Simulation summary

Within HSE06, Hg on Mg's site in MgHg3S4 (P-43m) (remark: further charges may be stable) is found to have a transition level above valence band (+2/0) of 0.19 eV and a transition level below conduction band (+2/0) of 1.17 eV.